Simulation summary

- gas-phase reaction Hf(OMe)4(NH3) → Hf(OMe)4 + NH3: ωB97M-V//PBE0-D3(BJ) (remark: not checked against measurements) ΔG$_{rxn}$ at 500 K and 1 bar -5 kJ/mol, ΔG$_{rxn}$ at 700 K and 1 bar -30 kJ/mol